Computed values

According to G0W0 with spin-orbit coupling, BaGa2Se4 (Cccm) has a calculated band gap E_g of 3.28 eV. At the r2SCAN level, the NaCl-type ScSe (100) surface shows a work function φ of 3.13 eV.